Relaxed structures from a DFT study of a Mo vacancy near the interface of amorphous HfO2 on monolayer MoS2

They can include metastable forms and reference structures, such as a clean host or a free molecule. Learned potentials proposed many of the starting structures, and made any amorphous part.

A periodic cell (H8Hf46Mo15O96S32, charge +2), relaxed in HSE06+D3(BJ):
197
Lattice="12.6898 0 0 0 10.9897 0 0 0 19.6023" pbc="T T T"
S 1.269 6.641 1.544
S 3.005 9.639 1.516
S 4.444 1.317 1.609
S 7.634 1.339 1.596
S 2.829 3.96 1.603
S 12.373 4.025 1.644
S 6.018 4.073 1.571
S 9.222 4.083 1.607
S 4.383 6.833 1.554
S 7.619 6.831 1.575
S 6.101 9.605 1.584
S 1.247 1.233 1.679
S 10.799 1.312 1.686
S 10.847 6.863 1.668
S 9.243 9.58 1.676
S 12.557 9.473 2.026
Mo 4.456 8.718 3.044
Mo 6.049 0.426 3.135
Mo 4.453 3.154 3.134
Mo 7.608 3.18 3.122
Mo 2.795 5.836 3.062
Mo 6.003 5.919 3.087
Mo 9.191 5.922 3.134
Mo 7.604 8.641 3.143
Mo 2.901 0.382 3.197
Mo 9.176 0.426 3.182
Mo 1.266 3.093 3.187
Mo 10.768 3.164 3.188
Mo 12.409 5.854 3.199
Mo 12.334 0.422 3.277
Mo 10.77 8.68 3.258
S 6.022 4.115 4.648
S 1.25 6.762 4.639
S 4.376 6.854 4.575
S 2.869 9.573 4.609
S 4.484 1.349 4.684
S 7.584 1.367 4.691
S 10.703 1.359 4.749
S 12.37 4.033 4.717
S 2.871 4.06 4.677
S 9.161 4.115 4.681
S 7.569 6.81 4.655
S 10.758 6.801 4.708
S 6.012 9.569 4.662
S 9.127 9.558 4.692
S 1.271 1.287 4.751
S 12.346 9.622 4.939
O 11.915 9.98 6.399
H 9.372 10.168 6.593
H 8.762 3.691 7.129
O 2.471 2.089 7.218
H 11.001 7.346 7.156
O 12.065 2.264 7.286
O 9.438 10.79 7.326
H 6.251 5.5 7.448
O 11.929 7.376 7.398
Hf 10.322 1.608 7.576
O 1.498 4.747 7.594
O 6.739 6.331 7.554
O 3.582 6.617 7.63
O 8.714 2.934 7.733
O 5.269 3.932 7.782
O 1.84 9.825 7.849
O 4.28 9.834 7.78
O 5.139 1.123 8.236
Hf 3.068 0.538 8.283
Hf 1 2.83 8.344
Hf 3.523 4.727 8.274
Hf 12.675 9.148 8.318
O 10.94 4.781 8.353
O 7.587 9.039 8.455
Hf 6.5 2.636 8.643
Hf 12.683 5.745 8.552
Hf 3.221 8.261 8.55
Hf 5.97 10.246 8.803
O 1.191 7.562 8.888
O 7.524 0.72 9.129
O 1.057 1.085 9.262
Hf 7.213 7.084 9.26
O 10.747 8.943 9.326
O 10.46 0.849 9.353
O 9.144 6.479 9.425
Hf 9.115 10.105 9.369
O 5.293 8.131 9.515
O 2.89 3.207 9.568
O 7.463 4.448 9.58
Hf 9.563 4.463 9.769
O 0.501 4.239 9.877
O 3.734 5.501 10.157
O 3.18 0.163 10.269
O 0.459 9.695 10.255
O 12.206 6.571 10.405
O 5.942 2.563 10.519
O 3 8.238 10.634
O 11.091 3.248 10.672
O 5.834 10.615 10.732
O 8.496 8.595 10.82
Hf 10.245 7.415 10.939
O 8.577 2.686 10.962
O 6.475 6.276 11.07
Hf 0.882 7.962 11.144
Hf 1.18 0.507 11.163
Hf 4.585 7.011 11.239
Hf 10.343 1.583 11.336
O 8.905 10.982 11.258
Hf 7.134 1.112 11.4
O 10.281 5.428 11.423
Hf 2.975 3.974 11.463
Hf 6.82 4.2 11.574
Hf 12.225 4.709 11.68
Hf 4.086 10.271 11.843
O 1.537 5.404 11.934
O 1.823 2.276 12.078
O 11.674 8.306 12.097
O 12.064 0.747 12.156
O 4.902 4.236 12.3
O 5.183 8.634 12.437
O 2.108 10.232 12.433
Hf 8.301 9.34 12.748
O 4.598 0.712 12.992
O 6.916 2.463 13.012
O 8.211 4.718 13.009
O 9.317 7.447 12.967
O 1.532 7.891 12.986
O 3.784 6.556 13.091
O 7.163 10.915 13.133
O 9.847 1.73 13.284
O 12.352 3.585 13.363
O 9.989 9.871 13.504
O 12.224 6.161 13.606
O 2.815 4.036 13.668
Hf 1.824 6.088 13.963
Hf 11.094 7.977 14.049
Hf 11.226 0.387 14.139
Hf 1.367 2.604 14.131
O 6.057 5.981 14.171
Hf 8.586 3.071 14.278
Hf 5.045 7.765 14.29
O 7.207 8.351 14.337
Hf 5.953 0.943 14.423
Hf 4.674 4.501 14.448
Hf 8.093 6.333 14.381
Hf 1.643 9.464 14.35
O 12.296 9.621 14.506
O 1.739 0.549 14.634
O 3.599 9.135 14.798
O 4.839 2.533 15.132
O 10.043 6.22 15.106
Hf 11.615 4.815 15.167
O 12.491 1.776 15.335
O 0.981 4.585 15.301
O 1.387 7.559 15.332
O 10.236 3.309 15.441
O 3.479 5.873 15.441
O 7.573 1.828 15.511
O 7.863 4.586 15.496
O 5.753 10.355 15.628
O 10.229 0.571 15.801
O 10.018 8.744 15.86
O 2.306 2.606 16.085
O 5.276 7.851 16.316
O 12.033 6.564 16.393
O 7.893 7.002 16.461
Hf 7.087 8.957 16.542
O 5.328 4.554 16.582
O 1.69 9.693 16.603
Hf 1.326 0.736 16.693
Hf 3.924 9.53 16.817
Hf 11.279 2.111 17.029
Hf 4.278 2.464 17.092
O 11.886 4.101 17.143
Hf 10.233 7.154 17.1
O 8.128 10.546 17.148
Hf 0.88 7.746 17.218
O 3.382 0.551 17.277
Hf 1.274 4 17.27
Hf 7.245 5.12 17.315
Hf 10.319 10.212 17.342
O 12.121 0.15 17.395
Hf 3.842 6.006 17.425
Hf 7.801 1.584 17.484
O 1.685 5.938 17.809
O 3.104 7.934 17.77
O 5.857 1.591 17.909
O 11.696 8.479 17.916
O 0.598 2.229 17.995
O 3.297 4.011 18.031
O 7.86 3.473 18.109
O 5.684 9.489 18.109
O 9.794 1.302 18.186
O 9.212 5.702 18.216
O 9.097 8.566 18.29
O 5.709 6.141 18.504
H 5.861 10.37 18.461
H 9.584 4.899 18.589
H 5.87 6.964 18.971
H 9.038 8.405 19.232

A periodic cell (H8Hf46Mo15O96S32, charge +2, net moment 2 μB), relaxed in HSE06+D3(BJ):
197
Lattice="12.6898 0 0 0 10.9897 0 0 0 19.6023" pbc="T T T"
S 4.464 1.315 1.6
S 7.647 1.33 1.586
S 2.836 3.989 1.602
S 12.385 4.01 1.624
S 6.036 4.072 1.571
S 9.233 4.068 1.607
S 4.391 6.821 1.598
S 7.621 6.825 1.574
S 10.829 6.835 1.636
S 3.009 9.601 1.559
S 6.111 9.592 1.589
S 1.269 1.242 1.674
S 10.808 1.317 1.672
S 1.272 6.756 1.686
S 9.258 9.569 1.665
S 12.558 9.5 2.01
Mo 6.069 0.421 3.132
Mo 4.466 3.151 3.127
Mo 7.62 3.164 3.117
Mo 2.855 5.798 3.139
Mo 6.029 5.91 3.103
Mo 9.194 5.913 3.127
Mo 7.621 8.633 3.14
Mo 4.488 8.722 3.081
Mo 2.923 0.396 3.19
Mo 9.191 0.422 3.171
Mo 1.276 3.107 3.189
Mo 10.791 3.162 3.186
Mo 12.358 5.829 3.161
Mo 10.782 8.649 3.247
Mo 12.334 0.415 3.259
S 6.042 4.095 4.649
S 1.309 6.811 4.569
S 4.424 6.84 4.623
S 2.948 9.599 4.648
S 1.295 1.276 4.733
S 4.506 1.348 4.681
S 7.604 1.356 4.687
S 10.718 1.351 4.742
S 2.889 4.019 4.704
S 12.389 4.049 4.727
S 9.172 4.101 4.674
S 7.593 6.807 4.662
S 10.767 6.768 4.696
S 9.156 9.548 4.681
S 6.052 9.576 4.674
S 12.372 9.594 4.901
O 11.95 9.938 6.369
H 9.379 10.171 6.578
H 8.748 3.695 7.125
H 11.02 7.334 7.115
O 2.471 2.091 7.219
O 12.06 2.262 7.287
O 9.464 10.781 7.321
H 6.246 5.5 7.449
O 11.94 7.363 7.386
Hf 10.315 1.614 7.571
O 1.493 4.748 7.59
O 6.732 6.332 7.553
O 3.572 6.618 7.627
O 8.7 2.936 7.728
O 5.264 3.935 7.781
O 4.28 9.832 7.787
O 1.842 9.821 7.853
O 5.136 1.124 8.234
Hf 3.066 0.536 8.281
Hf 0.997 2.829 8.341
Hf 3.519 4.728 8.275
Hf 12.673 9.141 8.305
O 10.935 4.776 8.356
O 7.586 9.038 8.454
Hf 6.495 2.638 8.64
Hf 12.678 5.742 8.556
Hf 3.22 8.26 8.554
Hf 5.97 10.248 8.802
O 1.187 7.56 8.89
O 7.523 0.72 9.122
O 10.451 0.857 9.349
O 1.055 1.086 9.258
Hf 7.208 7.083 9.26
O 10.748 8.939 9.32
O 9.14 6.478 9.425
Hf 9.117 10.104 9.363
O 5.29 8.127 9.518
O 2.886 3.209 9.568
O 7.456 4.453 9.581
Hf 9.557 4.463 9.773
O 0.499 4.236 9.878
O 3.728 5.504 10.157
O 0.455 9.697 10.248
O 3.176 0.166 10.268
O 12.202 6.571 10.408
O 5.938 2.563 10.517
O 2.997 8.239 10.637
O 11.087 3.251 10.676
O 5.83 10.617 10.73
O 8.495 8.597 10.818
Hf 10.241 7.415 10.938
O 8.572 2.689 10.958
O 6.471 6.278 11.074
Hf 0.876 7.968 11.142
Hf 1.174 0.506 11.16
Hf 4.581 7.01 11.244
Hf 10.338 1.584 11.333
O 8.901 10.982 11.254
Hf 7.132 1.113 11.397
O 10.276 5.429 11.425
Hf 2.968 3.974 11.463
Hf 6.812 4.201 11.574
Hf 12.22 4.71 11.682
Hf 4.08 10.273 11.84
O 1.533 5.404 11.935
O 1.817 2.277 12.078
O 11.668 8.31 12.095
O 12.058 0.748 12.154
O 4.895 4.242 12.3
O 5.18 8.638 12.435
O 2.102 10.231 12.431
Hf 8.296 9.342 12.744
O 4.589 0.712 12.993
O 6.91 2.463 13.009
O 8.202 4.721 13.01
O 9.311 7.448 12.966
O 1.525 7.891 12.985
O 3.781 6.561 13.103
O 7.157 10.917 13.131
O 9.84 1.732 13.281
O 12.348 3.587 13.365
O 9.983 9.873 13.503
O 12.217 6.163 13.606
O 2.808 4.037 13.668
Hf 1.817 6.09 13.963
Hf 11.087 7.98 14.047
Hf 11.22 0.39 14.137
Hf 1.362 2.604 14.13
O 6.049 5.987 14.179
Hf 8.578 3.072 14.277
Hf 5.047 7.777 14.29
O 7.204 8.355 14.338
Hf 1.636 9.465 14.349
Hf 5.946 0.945 14.421
Hf 8.086 6.335 14.381
Hf 4.665 4.507 14.452
O 12.29 9.623 14.505
O 1.733 0.55 14.634
O 3.592 9.136 14.799
O 4.833 2.537 15.132
O 10.036 6.223 15.107
Hf 11.607 4.818 15.166
O 12.485 1.777 15.333
O 0.972 4.59 15.305
O 1.381 7.559 15.333
O 10.229 3.311 15.438
O 7.565 1.831 15.51
O 7.856 4.588 15.497
O 3.459 5.862 15.454
O 5.746 10.354 15.624
O 10.222 0.573 15.797
O 10.016 8.746 15.859
O 2.299 2.609 16.086
O 5.269 7.855 16.318
O 12.026 6.565 16.394
O 7.886 7.006 16.461
Hf 7.08 8.961 16.546
O 5.32 4.557 16.586
O 1.682 9.694 16.603
Hf 1.318 0.738 16.692
Hf 3.915 9.531 16.816
Hf 11.271 2.113 17.026
Hf 4.269 2.466 17.09
O 11.876 4.104 17.143
Hf 10.226 7.156 17.101
O 8.119 10.551 17.145
Hf 0.87 7.747 17.218
O 3.374 0.552 17.276
Hf 1.263 4.004 17.271
Hf 7.237 5.124 17.316
Hf 10.31 10.216 17.339
O 12.113 0.152 17.394
Hf 3.833 6.005 17.433
Hf 7.792 1.588 17.483
O 1.665 5.941 17.846
O 3.094 7.933 17.768
O 5.848 1.591 17.907
O 11.69 8.479 17.919
O 0.59 2.233 17.991
O 3.285 4.013 18.034
O 7.849 3.476 18.11
O 5.674 9.498 18.109
O 9.785 1.306 18.181
O 9.205 5.701 18.214
O 9.087 8.57 18.283
O 5.696 6.142 18.51
H 5.848 10.383 18.454
H 9.576 4.9 18.589
H 5.858 6.96 18.986
H 9.031 8.441 19.23

A periodic cell (H8Hf46Mo15O96S32, charge +1, net moment 1 μB), relaxed in HSE06+D3(BJ):
197
Lattice="12.6898 0 0 0 10.9897 0 0 0 19.6023" pbc="T T T"
S 2.977 9.702 1.519
S 4.423 1.385 1.598
S 7.609 1.404 1.594
S 2.788 4.017 1.604
S 5.988 4.136 1.572
S 9.192 4.14 1.622
S 12.329 4.071 1.647
S 1.226 6.701 1.559
S 4.328 6.905 1.57
S 7.582 6.889 1.574
S 6.073 9.671 1.578
S 1.214 1.289 1.674
S 10.773 1.367 1.696
S 10.806 6.907 1.668
S 9.224 9.634 1.673
S 12.549 9.518 2.074
Mo 6.024 0.49 3.129
Mo 4.425 3.211 3.128
Mo 7.573 3.239 3.127
Mo 2.744 5.88 3.078
Mo 5.965 5.982 3.087
Mo 9.149 5.981 3.141
Mo 7.574 8.702 3.133
Mo 4.432 8.801 3.054
Mo 2.873 0.466 3.176
Mo 9.142 0.484 3.183
Mo 1.226 3.147 3.189
Mo 10.738 3.217 3.202
Mo 12.348 5.897 3.192
Mo 12.304 0.466 3.29
Mo 10.745 8.728 3.268
S 5.982 4.179 4.646
S 4.332 6.923 4.573
S 2.895 9.653 4.624
S 1.269 1.335 4.742
S 4.458 1.409 4.676
S 7.551 1.427 4.693
S 2.839 4.099 4.676
S 12.339 4.087 4.725
S 9.123 4.172 4.689
S 1.234 6.773 4.655
S 10.73 6.836 4.71
S 7.526 6.878 4.653
S 5.997 9.639 4.659
S 9.095 9.611 4.684
S 10.671 1.402 4.757
S 12.347 9.659 4.938
O 11.932 10.013 6.428
H 9.293 10.147 6.586
H 11.117 7.336 6.985
H 8.806 3.646 7.097
O 2.497 2.1 7.24
O 12.07 2.265 7.308
O 9.429 10.745 7.334
H 6.258 5.477 7.439
O 11.993 7.38 7.376
Hf 10.341 1.56 7.542
O 1.516 4.74 7.609
O 6.738 6.309 7.563
O 8.767 2.922 7.744
O 3.595 6.6 7.656
O 5.284 3.912 7.792
O 4.291 9.821 7.795
O 1.854 9.818 7.861
O 5.152 1.109 8.242
Hf 3.08 0.531 8.281
Hf 1.007 2.827 8.346
Hf 3.535 4.706 8.275
Hf 12.678 9.157 8.296
O 10.964 4.808 8.353
O 7.593 9.017 8.46
Hf 6.517 2.619 8.642
Hf 0.016 5.754 8.551
Hf 3.226 8.252 8.555
Hf 5.981 10.232 8.803
O 1.199 7.567 8.91
O 7.533 0.702 9.136
O 10.471 0.816 9.338
O 1.07 1.08 9.261
Hf 7.218 7.068 9.258
O 10.758 8.912 9.334
O 9.145 6.459 9.429
Hf 9.13 10.078 9.365
O 5.305 8.116 9.523
O 2.905 3.195 9.585
O 7.477 4.422 9.576
Hf 9.581 4.445 9.744
O 0.514 4.232 9.879
O 3.743 5.486 10.167
O 3.19 0.157 10.272
O 0.456 9.703 10.251
O 12.222 6.559 10.418
O 5.955 2.543 10.518
O 3.015 8.237 10.641
O 11.103 3.227 10.654
O 5.839 10.598 10.734
O 8.504 8.573 10.824
Hf 10.255 7.393 10.936
O 8.588 2.663 10.959
O 6.484 6.253 11.069
Hf 0.883 7.975 11.138
Hf 1.191 0.498 11.158
Hf 4.597 6.996 11.236
Hf 10.352 1.563 11.318
O 8.916 10.96 11.255
Hf 7.148 1.09 11.395
O 10.291 5.403 11.412
Hf 2.991 3.961 11.47
Hf 6.836 4.179 11.57
Hf 12.235 4.691 11.671
Hf 4.089 10.248 11.839
O 1.545 5.373 11.947
O 1.833 2.263 12.083
O 11.676 8.297 12.097
O 12.072 0.737 12.151
O 4.921 4.212 12.306
O 5.195 8.617 12.441
O 2.108 10.21 12.427
Hf 8.307 9.317 12.747
O 4.597 0.683 13.001
O 6.927 2.439 13.009
O 8.222 4.698 13.009
O 9.326 7.424 12.968
O 1.539 7.871 12.982
O 3.793 6.538 13.087
O 7.17 10.893 13.129
O 9.855 1.713 13.271
O 12.357 3.571 13.361
O 9.992 9.853 13.504
O 12.229 6.148 13.61
O 2.83 4.016 13.677
Hf 1.832 6.072 13.961
Hf 11.1 7.96 14.049
Hf 11.231 0.373 14.13
Hf 1.373 2.589 14.128
O 6.067 5.965 14.168
Hf 8.594 3.048 14.275
Hf 5.052 7.745 14.291
O 7.216 8.33 14.339
Hf 1.647 9.445 14.347
Hf 5.961 0.92 14.421
Hf 8.102 6.313 14.383
Hf 4.686 4.484 14.452
O 12.302 9.607 14.498
O 1.746 0.53 14.628
O 3.602 9.112 14.797
O 4.849 2.512 15.13
O 10.051 6.201 15.11
Hf 11.622 4.798 15.166
O 12.497 1.757 15.327
O 0.989 4.569 15.299
O 1.384 7.543 15.33
O 10.244 3.289 15.434
O 3.49 5.865 15.438
O 7.582 1.805 15.509
O 7.868 4.565 15.493
O 5.759 10.329 15.62
O 10.236 0.551 15.792
O 10.032 8.721 15.857
O 2.311 2.586 16.08
O 5.28 7.829 16.317
O 12.041 6.537 16.406
O 7.9 6.982 16.462
O 5.337 4.54 16.571
Hf 7.088 8.932 16.552
O 1.695 9.675 16.599
Hf 1.331 0.717 16.687
Hf 3.929 9.511 16.816
Hf 11.286 2.09 17.024
Hf 4.283 2.443 17.088
O 11.894 4.079 17.137
Hf 10.244 7.136 17.108
O 8.134 10.523 17.134
Hf 0.888 7.727 17.222
O 3.388 0.532 17.266
Hf 1.281 3.98 17.269
Hf 7.255 5.098 17.318
Hf 10.326 10.194 17.338
O 12.128 0.13 17.384
Hf 3.85 5.99 17.428
Hf 7.807 1.559 17.484
O 1.697 5.918 17.802
O 3.104 7.916 17.761
O 5.862 1.569 17.897
O 11.706 8.466 17.909
O 0.603 2.208 17.983
O 3.304 3.991 18.018
O 7.873 3.448 18.096
O 5.684 9.475 18.102
O 9.801 1.274 18.172
O 9.216 5.681 18.21
O 9.11 8.552 18.289
O 5.71 6.089 18.503
H 5.856 10.349 18.475
H 9.583 4.903 18.636
H 5.865 6.808 19.12
H 9.06 8.426 19.238

A periodic cell (H8Hf46Mo15O96S32), relaxed in HSE06+D3(BJ):
197
Lattice="12.6898 0 0 0 10.9897 0 0 0 19.6023" pbc="T T T"
S 12.118 9.911 1.283
S 1.254 1.468 1.524
S 7.561 1.568 1.532
S 10.709 1.574 1.538
S 12.35 4.187 1.54
S 7.551 7.018 1.53
S 10.782 7 1.475
S 9.09 9.831 1.505
S 4.443 1.553 1.561
S 2.819 4.252 1.594
S 5.987 4.301 1.565
S 9.172 4.276 1.551
S 1.218 6.975 1.606
S 2.83 9.794 1.625
S 5.965 9.791 1.586
S 4.326 7.067 1.657
Mo 10.768 8.902 2.926
Mo 12.297 0.566 3
Mo 12.393 6.037 3.027
Mo 9.175 6.124 3.047
Mo 2.88 0.586 3.077
Mo 6.02 0.638 3.102
Mo 9.136 0.643 3.058
Mo 1.237 3.284 3.099
Mo 4.431 3.357 3.108
Mo 7.583 3.384 3.089
Mo 10.746 3.365 3.103
Mo 5.984 6.125 3.11
Mo 7.573 8.852 3.058
Mo 2.779 6.039 3.19
Mo 4.42 8.921 3.191
S 12.428 9.693 4.363
S 10.811 7.068 4.505
S 9.204 9.747 4.512
S 1.212 1.409 4.582
S 4.437 1.532 4.642
S 10.739 1.502 4.596
S 7.592 1.56 4.637
S 12.353 4.245 4.625
S 6.008 4.298 4.638
S 9.171 4.32 4.625
S 7.606 7.039 4.609
S 2.828 4.169 4.663
S 1.26 6.858 4.68
S 4.402 7.031 4.684
S 2.97 9.833 4.718
S 6.079 9.802 4.654
H 9.058 10.08 6.674
H 11.296 7.407 6.913
H 9.038 3.369 7.144
O 2.486 1.986 7.21
O 11.889 10.609 7.223
O 12.073 2.527 7.319
O 9.152 10.755 7.349
H 6.31 5.391 7.448
O 12.147 7.479 7.353
Hf 10.739 1.15 7.542
O 1.606 4.722 7.618
O 6.743 6.252 7.551
O 3.644 6.576 7.657
O 5.333 3.841 7.8
O 4.31 9.757 7.833
O 8.97 2.77 7.9
O 1.905 9.741 7.957
O 5.176 1.049 8.249
Hf 3.095 0.473 8.306
Hf 1.047 2.816 8.327
Hf 3.602 4.688 8.296
O 11.013 4.966 8.331
Hf 12.657 9.253 8.384
O 7.569 8.945 8.482
Hf 0.102 5.784 8.557
Hf 3.247 8.19 8.63
Hf 6.593 2.55 8.662
Hf 5.982 10.181 8.845
O 1.286 7.485 9.051
O 7.504 0.634 9.25
O 1.054 1.076 9.29
Hf 7.212 7.014 9.258
O 10.483 0.669 9.435
O 9.11 6.385 9.435
O 10.712 8.801 9.399
Hf 9.112 10.017 9.403
O 2.964 3.164 9.586
O 7.5 4.329 9.563
Hf 9.626 4.361 9.603
O 5.307 8.042 9.57
O 0.553 4.215 9.871
O 3.731 5.485 10.184
O 3.173 0.132 10.314
O 0.441 9.675 10.342
O 12.215 6.505 10.446
O 5.963 2.493 10.527
O 11.115 3.147 10.584
O 3.064 8.242 10.743
O 8.464 8.497 10.849
O 5.798 10.529 10.776
Hf 10.231 7.306 10.932
O 8.565 2.593 11.033
O 6.501 6.17 11.074
Hf 1.179 0.479 11.182
Hf 0.881 7.916 11.166
Hf 10.321 1.52 11.325
Hf 4.63 6.938 11.287
O 8.892 10.884 11.31
Hf 7.119 1.018 11.428
O 10.279 5.3 11.37
Hf 2.984 3.933 11.467
Hf 6.87 4.111 11.561
Hf 12.22 4.627 11.625
Hf 4.051 10.159 11.856
O 1.535 5.342 11.964
O 1.818 2.247 12.095
O 11.656 8.221 12.119
O 12.063 0.721 12.196
O 4.921 4.184 12.304
O 5.228 8.558 12.484
O 2.083 10.192 12.474
Hf 8.293 9.257 12.761
O 4.57 0.589 13.044
O 6.891 2.382 13.048
O 8.214 4.64 13.046
O 9.304 7.357 12.99
O 1.541 7.83 13.015
O 3.791 6.489 13.132
O 7.155 10.829 13.174
O 9.836 1.652 13.305
O 12.34 3.541 13.36
O 9.981 9.789 13.527
O 12.226 6.114 13.649
O 2.82 3.972 13.685
Hf 1.816 6.024 13.976
Hf 11.21 0.316 14.14
Hf 1.35 2.552 14.134
Hf 11.087 7.908 14.05
O 6.058 5.918 14.202
Hf 8.574 2.984 14.289
Hf 5.049 7.701 14.325
Hf 5.934 0.861 14.439
Hf 4.674 4.433 14.448
Hf 8.091 6.253 14.406
O 7.214 8.279 14.384
Hf 1.635 9.402 14.372
O 12.29 9.549 14.524
O 1.733 0.489 14.659
O 3.592 9.062 14.828
O 4.834 2.47 15.145
O 10.04 6.151 15.135
Hf 11.608 4.747 15.167
O 12.479 1.717 15.334
O 0.974 4.513 15.311
O 1.386 7.491 15.36
O 7.565 1.75 15.54
O 10.227 3.24 15.45
O 7.856 4.506 15.525
O 3.47 5.791 15.469
O 5.747 10.278 15.666
O 10.223 0.492 15.817
O 9.997 8.677 15.89
O 2.298 2.543 16.098
O 5.275 7.778 16.35
O 12.036 6.478 16.431
O 7.882 6.922 16.489
O 5.32 4.482 16.608
Hf 7.095 8.88 16.569
O 1.687 9.629 16.628
Hf 1.321 0.673 16.702
Hf 3.924 9.464 16.839
Hf 11.268 2.043 17.024
Hf 4.269 2.404 17.101
O 11.876 4.03 17.148
Hf 10.235 7.082 17.113
Hf 0.877 7.676 17.238
O 8.119 10.475 17.195
O 3.377 0.486 17.293
Hf 1.261 3.933 17.279
Hf 7.231 5.047 17.336
O 12.119 0.087 17.395
Hf 3.831 5.934 17.446
Hf 10.318 10.145 17.37
Hf 7.787 1.515 17.506
O 1.676 5.866 17.845
O 3.096 7.865 17.786
O 5.841 1.527 17.921
O 11.696 8.417 17.913
O 0.587 2.166 17.999
O 3.283 3.939 18.048
O 7.842 3.404 18.138
O 5.683 9.398 18.139
O 9.785 1.248 18.185
O 9.209 5.624 18.217
O 9.094 8.481 18.305
O 5.68 6.068 18.537
H 5.869 10.265 18.518
H 9.579 4.831 18.608
H 5.838 6.879 19.026
H 9.015 8.308 19.243
